First-principles data

* Ti4NbZr3Ge4 in Amm2, orthorhombic: OFR2 (remark: doubtful: it includes the strain energy of another functional's geometry) E_form -0.71 eV per atom
* In2GaAlZn4Ba2 in Amm2, orthorhombic: r2SCAN+rVV10 mean atomic volume 23.6 A^3/atom
* RbAg2AuS2 in C2/m: DFT-r2SCAN (remark: without LO-TO splitting) highest-frequency Γ mode without LO–TO splitting 347 cm⁻¹
* RuHf4 in I4/m, tetragonal: DFT-r2SCAN E_form -0.29 eV per atom
* KYTe2 in R-3m: DFT-r2SCAN highest zone-center phonon frequency of the computed cell 182.8 cm⁻¹
* Ca2KRbAs2 in P4mm, tetragonal: DFT-r2SCAN calculated electronic band gap 1.80 eV
* Bi2WO6 in Aea2, -0.75% uniaxial strain along [010]: SCAN+rVV10 calculated direct band gap 2.473 eV
* Cs2BaCd2Se4 in C2/m, +2.4% uniaxial strain along [100]: DD-RSH-CAM calculated electronic band gap 3.10 eV
* CuZrMg2 in P4/mmm, tetragonal: DFT-HSE06 calculated electronic band gap 0.00 eV
* Hg3BeS4 in I-42m, tetragonal, -1% biaxial strain in the (001) plane: evGW0@r2SCAN calculated direct band gap 1.378 eV
* ordered PbS0.5Te0.5 in Pmn21, orthorhombic: DFT (LDA) mean atomic volume 29.6 A^3/atom
* zinc-blende BeSe in F-43m, +1.5% shear strain between [001] and [110]: GFN1-xTB (tight binding) E(ε) − E(0) 1.044 meV/atom, stress in shear 1.318 GPa
* HfNi6Al in P-6m2: MACE-MPA-0 (machine-learned potential) elastic stiffness c44 53.54 GPa, ν (Hill average) 0.333, longitudinal wave speed cL in a polycrystal 5.128 km s⁻¹, shear sound speed (polycrystalline) 2.566 km s⁻¹, elastic-constant Debye temperature TD 372.6 K
* B4AsSb3 in R3m, rhombohedral: MACE-MPA-0 (machine-learned potential) E_form 0.32 eV per atom
* Ca5Sr3N4Se in Cm, monoclinic: DFT-HSE06 calculated electronic band gap 0.73 eV
* Sn2AuPd2 in P-3m1, trigonal: r2SCAN+SOC electronic density of states near the Fermi level (within about 0.2 eV) 0.291 states/eV per atom
* anti-CdI2-type Ti2O: revTPSS electronic density of states near the Fermi level (within about 0.2 eV) 0.345 states/eV per atom, Fermi-surface average of vF 3.960 10⁵ m/s
* Ga2NbTa2 in P4/mbm, tetragonal: PET-OMAD-S (machine-learned potential) lowest zone-centre optic mode frequency (negative when imaginary) 74.64 cm⁻¹
* Ni3Ta8C in P422, tetragonal, on the lattice of Ta8Si3C: MACE-MPA-0 (machine-learned potential) (remark: without LO-TO splitting) highest-frequency Γ mode without LO–TO splitting 288 cm⁻¹
* Ti3Zr3SiAs2 in P-62m, hexagonal: DFT-r2SCAN mean atomic volume 17.6 A^3/atom
* Cu2Pt in Fm-3m, cubic, on the lattice of PtAl2: TM electronic density of states near the Fermi level (within about 0.2 eV) 0.449 states/eV per atom, Fermi-surface average of vF 3.368 10⁵ m/s
* Al2Zn2Sr in I4/mmm, tetragonal: DFT-PBEsol incompressibility 63 GPa
* In5As3S2O in Pmm2, orthorhombic: HSE12 harmonic mean of the directional hole effective masses 0.210 m_e
* ZnCu2SiS4 in Pmn21, orthorhombic, +2.25% uniaxial strain along [001], other dimensions held: DFT-r2SCAN average nearest-neighbor distance 2.214 Å, minimum distance from Zn to its nearest neighbors 2.336 Å, first-shell Zn bond distance (max.) 2.379 Å
* PtRh2W3 in P3m1, trigonal: vdW-DF-C09 (remark: doubtful: it includes the strain energy of another functional's geometry) E_form 0.00 eV per atom
* Ti2SiC in R3m, rhombohedral: DFT-r2SCAN E_form -0.85 eV per atom
* GaInNiZr6 in P-6, hexagonal: DFT-HSE06 mean atomic volume 20.7 A^3/atom
* AlGa2BAs4 in P-42m, tetragonal: SCAN+rVV10 E_form -0.23 eV per atom
* In6PAs5 in P-4m2, tetragonal: DFT-r2SCAN (remark: doubtful: the gap is so narrow that the bands may be inverted) harmonic mean of the directional hole effective masses 0.046 m_e
* Al2Pt2CaMg in P-3m1, trigonal: rev-vdW-DF2 (remark: doubtful: it includes the strain energy of another functional's geometry) E_form -0.86 eV per atom
* NbAlO4 in Cmmm, orthorhombic, +2% biaxial strain in the (100) plane: MACE-MPA-0+D3(BJ) (machine-learned potential) mean atomic volume 10.9 A^3/atom
* AlGa2P3 in Cmc21, orthorhombic: PET-OMat-S (machine-learned potential) E_form -0.48 eV per atom